Computed values

initially bare Si(100), with buckled dimers (p(2×2)), after adding 13.5 F per nm², one impact of a neutral 50 eV Ar atom, incident at 75° from the normal, on a line that passes 1.42 Å from F 0.9 Å above the top and 1.69 Å from F 0.3 Å above the top, slab at 0 K, at the moment of the greatest force on the projectile
functional: r2SCAN molecular dynamics
remark: one trajectory, not a mean
force on the projectile: 14.2 eV/Å
distance from the projectile to the nearest F atom: 1.79 Å
depth of the projectile (below the host's highest atom, negative above it): -2.45 Å
kinetic energy of the projectile: 44.69 eV

amorphous In-Zn mixed oxide with a molar In-to-Zn ratio of 1:1, O atom (bonded to 2 In and 2 Zn; to 3 In and 1 Zn without the defect; 2.50 Å from the defect) at an O vacancy (charge 0; the missing O was bonded to 2 In and 1 Zn; nearest metals Zn at 1.7 Å, In at 1.7 Å, In at 2.1 Å, In at 3.2 Å and In at 3.4 Å)
functional: LAK on r2SCAN geometries
remark: such values missed their lab check; a learned potential made the glass
quadrupole coupling C_Q of ¹⁷O: 2.55 MHz

reaction Ru(C2H5)Cp(CO)2(g) + 2 CH3OH(g) → Ru(s) + 7/2 C2H4(g) + 2 HCHO(g) + 2 CO(g)
functional: rev-vdW-DF2
remark: this method missed its lab check, putting depositions too far uphill
electronic reaction energy: 4.87 eV
reaction free energy with each gas at 1 bar (200 °C): 1.08 eV
reaction free energy with each gas at 1 bar (300 °C): 0.39 eV
reaction free energy with each gas at 1 bar (400 °C): -0.28 eV

Pb_i in amorphous SiO₂, mean over cells' lowest sites
functional: r²SCAN
remark: not checked against measurements; a learned potential made the glass
transition level above valence band (+2/+1): 2.60 eV
transition level above valence band (+1/0): 4.02 eV

CH₃CH₂CH₃ adsorbed on the Mo (111) facet
functional: rev-vdW-DF2
shortest bond from adsorbate C to surface Mo: 2.69 Å
C-C bond length within the adsorbate: 1.52 Å

slab model of the tetragonal ZrO₂ (110) surface (P42/nmc, free-standing, 2 cation layers), indexed on a 3.6 × 3.6 × 5.2 Å cell, in-plane lattice relaxed, with areas as cut, bare, held to its symmetry
functional: LDA on r2SCAN+rVV10 geometries
remark: not checked against measurements; the film left that phase as it relaxed, and what it became depends on the search
excess energy per surface area (mean of both faces, relative to the crystal): 2.144 J/m²
energy relative to the bulk monoclinic (P21/c) phase: 1825.1 meV per cation
magnitude of the difference between its faces' vacuum levels: 0.00 eV

rutile TiO2 with 2 Al for Ti and 1 O vacancy in 8 formula units, lowest arrangement found, (101) film strained 50% of the way to the lattice of RuO2, space group P1, the ideal rutile cell's axes
functional: LDA
remark: not checked against measurements
lattice constant a: 4.520 Å
lattice constant b: 4.468 Å
lattice constant c: 2.931 Å
volume per formula unit: 29.58 Å³
largest deviation of a cell angle from 90°: 1.7 degrees

pristine α-Al₂O₃(0001), reaction AlCl3(py)* + 3 H* (on O) → Al vacancy holding 3 H + AlCl3(py)(g) (py = pyridine) at a top Al atom (originally bonded to 3 O), 1.37 nm² cell
functional: rev-vdW-DF2//r2SCAN+rVV10
remark: not checked against measurements; a state may be metastable
desorption energy of the etch product: 2.19 eV

the reaction cyclo[C(CH2CH3)(SiH2)CHCHCHCH]* → cyclo[C(CH2CH3)(SiH)CHCHCHCH]* + H* on Si-terminated CoSi2(111)
functional: rev-vdW-DF2
remark: not checked against measurements
reaction energy (each species adsorbed separately): -0.42 eV

non-crystalline In–Ga–Zn oxide with [In]:[Ga]:[Zn] = 2:1:1, O atom (bonded to 2 In, 1 Ga and 1 Zn; 3.72 Å from the defect) at an O vacancy (charge +2; the missing O was bonded to 3 In and 1 Zn; nearest metals In at 2.2 Å, In at 2.2 Å, In at 2.4 Å, Zn at 2.9 Å and In at 3.6 Å)
functional: r²SCAN
remark: such values missed their lab check; a learned potential made the glass; includes a lasting rearrangement of the glass
quadrupole coupling C_Q of ¹⁷O: 1.15 MHz
field-gradient asymmetry η: 0.37

SiH3(NMe2) adsorbed on β-Si3N4(0001) with 6.0 F and 6.0 NH per nm², coverage 0.67 per nm², intact
functional: r2SCAN+rVV10
net Bader charge on the adsorbate: 0.05 e
vacuum level shift on adsorption: -0.15 eV

bare Cu(111) surface, surface Cu atom (bonded to 9 Cu, and to Ru of the adsorbate; level with the adsorbate-free surface's top heavy atom) beside reacted tricarbonyl(1,3-cyclohexadiene)ruthenium (split into C8H8O2Ru (on Cu) and CO (on Cu)), coverage 1.14 per nm²
functional: r2SCAN+rVV10
remark: other products may be lower
shortest bond length Cu-Cu: 2.45 Å
longest bond length Cu-Cu: 2.59 Å
bond length Cu-Ru (to the adsorbate): 2.59 Å

alpha-quartz SiO₂, C–Sn defect pair (C_Si–Sn_Si), charge +1, C1 symmetry, local vibrational mode: the highest of 2
functional: HSE06 at r2SCAN's lattice
remark: its lab check passed, but had no case like this
harmonic wavenumber: 1578 cm-1

a-InGaZnO₄ (6.9 OH/nm²), reaction Ru(tmm)(CO)3 → Ru(tmm)(CO)2* + CO (Ru(tmm)(CO)3 = tricarbonyl(trimethylenemethane)ruthenium) at a full inhibitor layer of (dimethylamino)trimethylsilane (bound by SiMe3(NMe2) + H* → SiC3H9* + C2H7N; 3.4 per nm²), less one molecule per cell,, 1.16 nm² cell
functional: r2SCAN+rVV10
remark: not checked against measurements; from a constrained structure, not a true saddle; one patch of a glass that a learned potential made; the slab has a lower form
transition-state energy (relative to the separated reactants): 1.82 eV
activation barrier (from the adsorbed state): 2.42 eV
shift of the transition-state energy by the inhibitor (inhibited less uninhibited surface, each at its best site): 1.15 eV

pristine W(110), reaction HfCl4 → HfCl3* + Cl* at a full inhibitor layer of iodoethane (bound by EtI → C2H4* + I* + ½ H2; 2.7 per nm²), 1.48 nm² cell
functional: r2SCAN+rVV10
remark: not checked against measurements; the inhibitors move aside, over an unknown barrier
reaction energy (from the separated reactants to the adsorbed products): -0.13 eV

Si₀.₅Ge₀.₅(001) channel strained to Si with HfO₂/SiO₂ as gate dielectric, Ge atom (bonded to 3 Si at 2.34 to 2.35 Å and 1 Ge at 2.39 Å; 2.0 Å into the Si0.5Ge0.5 from the Si0.5Ge0.5/SiO2 interface at the channel's upper face) in a stack
functional: HSE06
remark: one small model of the interface; the alloy is an ordered stand-in
intrinsic-atomic-orbital (IAO) charge of Ge (ground state): -0.23 e

TiAl3 (I4/mmm), La on Ti's site
functional: r²SCAN
Bader charge of La: 0.45 e
magnetic moment of La: 0.0 μB
relaxation volume: 24.1 Å³
shortest La-Al distance: 2.85 Å

non-crystalline In–Ga–Zn oxide with [In]:[Ga]:[Zn] = 1:1:2, Ga atom (neighbours O at 1.81, 1.86 and 1.87 Å; nearest metal Ga at 2.88 Å; 1.53 Å from the defect) with the most spin in its sphere at an O vacancy (charge +1; the missing O was bonded to 2 Ga and 1 Zn; nearest metals Ga at 1.5 Å, Ga at 1.8 Å, Zn at 2.0 Å, In at 3.2 Å and Zn at 3.2 Å)
functional: r²SCAN
remark: a learned potential made the glass; the structure isn't a minimum in HSE06; this form is never the stable one in HSE06
net s spin on the atom (in its PAW sphere): 0.062 electrons
net p spin on the atom (in its PAW sphere): 0.102 electrons
net d spin on the atom (in its PAW sphere): 0.010 electrons

Si2N2O (Cmc21), F on O's site next to F on O's site, charge 0, C1 symmetry, atom: the defect's F with the shorter distance to its nearest Si, with 1 Si as neighbours
functional: RPBE at r2SCAN's lattice
single-atom (Einstein) wavenumber (stiffest axis, with all other atoms held): 458 cm-1

gas-phase reaction V(NHMe)4 → V(NHMe)3 + NHMe
functional: ωB97M(2)//PBE0-D3(BJ)
remark: not checked against measurements
bond dissociation enthalpy at 298 K: 328.9 kJ/mol

freestanding (201)-oriented antipolar Pbca Hf₀.₅Zr₀.₅O₂ thin film with a thickness of 8 cation layers, indexed on a 10.0 × 5.2 × 5.1 Å cell, Hf and Zr in alternate planes, bare
functional: one-shot HSE06 on r2SCAN+rVV10 orbitals and geometries
remark: this method missed its lab check; the k-mesh can miss a band edge
ionisation energy (from the bulk band edge, mean of both faces): 7.25 eV

bare monoclinic HfO2(-111), Cl atom (bonded to 2 Hf of the surface) of reacted SiCl4 (split into Cl3Si (on Hf and O) and Cl (on Hf)), coverage 0.76 per nm²
functional: r2SCAN ΔSCF on r2SCAN+rVV10 geometries
remark: not checked against measurements; other products may be lower
core-level Cl 2p3/2 binding-energy shift (relative to Cl bonded to Si in gaseous SiCl4): -3.23 eV
initial-state part of the Cl 2p3/2 shift (relative to Cl bonded to Si in gaseous SiCl4): -1.52 eV
final-state (screening) part of the Cl 2p3/2 shift (relative to Cl bonded to Si in gaseous SiCl4): -1.71 eV

one Ag atom filling a monovacancy 4.3 Å beneath the Rh(111) surface
functional: rev-vdW-DF2
height of Ag above the clean surface's top atoms: -4.33 Å
displacement of Ag from the lattice site: 0.01 Å
distance from Ag to the nearest Rh: 2.73 Å
Bader charge of Ag: 0.02 e
largest displacement of a host atom: 0.07 Å

Ru adatom on a free-standing 1H-NbS₂ monolayer with a V_S2 column vacancy (top and bottom S of the same column missing), where it lands, in a periodic sheet of 46 atoms
functional: rev-vdW-DF2
work function (on the atom's side): 5.98 eV

SnS-type GeS monolayer, at +4% strain along the zigzag axis with the other axis held, in a form with no polar shift, on the polar form's lattice
functional: HSE06 on r2SCAN+rVV10 geometries
remark: not checked against measurements
energy relative to the polar form: 765.89 meV per 4-atom cell

interstitial H in amorphous In-Ga-Zn oxide (In:Ga:Zn = 2:3:1), charge +1, as a hydroxyl whose O is bonded to Ga at 1.89 Å, In at 2.10 Å, Zn at 2.27 Å, with the next O 1.67 Å from H
functional: r²SCAN
remark: a learned potential made the glass; this method's wavenumbers just missed their lab check
harmonic O-H stretch wavenumber: 3178 cm-1
O-H bond length: 0.990 Å
Bader charge of H: 0.64 e

Y_Zr + V_O complex at the (100)-plane 180° domain wall in Pca2₁ orthorhombic ZrO₂, with the tetragonal pattern kept and the polar layers in register, charge +1, defect at (0, 0, 0) and (0.25, -0.25, 0.25) of the non-polar parent's cell, 3-fold O site, one defect per 51 Å² of wall
functional: HSE06 on r2SCAN+rVV10 geometries
remark: not checked against measurements; the defect changes its form as the wall passes; uncorrected for its images' field, which can attract the wall
size of its energy difference between the two domains: 0.072 eV

product complex of the gas-phase protolysis Rh(cod)Cp + CH3OH → Rh(CH3O)(cod) + CpH, singlet; cod: 1,5-cyclooctadiene
functional: ωB97X-D3(BJ)
Rh-C distance (bond that the reaction breaks): 2.37 Å
Rh-C Mayer bond order (bond that the reaction breaks): 0.69
H-O distance (bond that the reaction breaks): 4.54 Å
H-O Mayer bond order (bond that the reaction breaks): 0.00
Rh-O distance (bond that the reaction forms): 1.97 Å
Rh-O Mayer bond order (bond that the reaction forms): 0.59

reaction Ru(EtCp)* → Ru(cyclo[C(CHCH3)CHCHCHCH])* + H* on Ru/Si-terminated CsCl-type RuSi(110)
functional: RPBE//rev-vdW-DF2
activation barrier from the adsorbed reactant: 1.28 eV

Zr-alloyed SrTiO₃ perovskite with 5 Zr on the Ti sublattice per 8 formula units, one quasi-random cell, stress-free, space group P1, pseudocubic axes a ≤ b ≤ c
functional: PBEsol on r2SCAN+rVV10 geometries
remark: not checked against measurements
mean Born effective charge of Sr along a: 2.49 e
mean Born effective charge of Sr along b: 2.53 e
mean Born effective charge of Sr along c: 2.56 e
mean Born effective charge of Ti along a: 5.98 e
mean Born effective charge of Ti along b: 5.99 e
mean Born effective charge of Ti along c: 6.21 e

gaseous Co(OAc)2, name: bis(acetato)cobalt
functional: binary-encounter-Bethe (BEB) theory on Hartree-Fock orbitals with an ωB97M-V threshold
remark: not checked against measurements; its ionization threshold is unsure; Hartree-Fock's electronic state may differ from DFT's
total electron-impact ionization cross section at 70 eV: 15.7 Å²
total electron-impact ionization cross section at 100 eV: 16.2 Å²
total electron-impact ionization cross section at 200 eV: 14.1 Å²
total electron-impact ionization cross section at 500 eV: 8.98 Å²
total electron-impact ionization cross section at 1000 eV: 5.65 Å²

perovskite (SrTiO₃)_8 cell with Sc occupying 1 and Nb occupying 1 of the Ti positions, lowest arrangement found, stress-free, space group P1
functional: r2SCAN+rVV10
remark: not checked against measurements; functionals give different space groups
mean bond length of Sr: 2.729 Å
shortest bond of Sr: 2.511 Å
effective coordination number of Sr: 10.8
largest displacement of Sr from its ideal site: 0.14 Å
mean bond length of Ti: 1.951 Å
shortest bond of Ti: 1.856 Å